Simulation summary

At the MS2 level, AlInSiS (Cc) (remark: doubtful: it includes the strain energy of another functional's geometry) shows an excess enthalpy over a mechanical mixture of I4̄2d Al₂SiS and I4̄2d In₂SiS of -9.199 meV/atom.